Computed values

A neutral Se-on-Mo antisite (next to 6 S) in Mo3SnS5Se3 (space group P3m1) (36-atom cell) was studied in r2SCAN+D3(BJ), where its mean radial shift ⟨Δr⟩ of the defect's first neighbours (negative if inward) equals 0.150 Å and its maximum atomic displacement in the host lattice equals 0.198 Å.
A neutral vacancy on the Te sublattice (next to 3 Au, 2 Ba and 1 La) in BaLaAuTe3 (space group P21/m) (24-atom cell) was studied in PBEsol, where its mean radial shift ⟨Δr⟩ of the defect's first neighbours (negative if inward) equals -0.220 Å and its maximum atomic displacement in the host lattice equals 0.636 Å.